Computed values

Cs3Sn2Br7 in I4/mmm was studied in r²SCAN+rVV10 shifted to the HSE06 gap, where its refractive index at 589 nm (across c) equals 2.57 and its refractive index at 589 nm (along c) equals 2.33.